DFT results

Q: What does r²SCAN on HSE06 geometries give for the Ti_Hf-V_O complex in monoclinic HfO2 (charge 0, spin 1, on the O site with 3 Hf at a mean 2.08 Å, about C1 symmetry, nucleus: Hf with 7 O at 2.05 to 2.25 Å, 6.19 Å from the atom with the most spin) (remark: hardly checked against measurements for such a metal; the isotropic part lacks core polarization)?
A: The isotropic ¹⁷⁷Hf hyperfine coupling a is 5.07 MHz and the axial ¹⁷⁷Hf hyperfine coupling b (A∥ = a + 2b) is 0.22 MHz.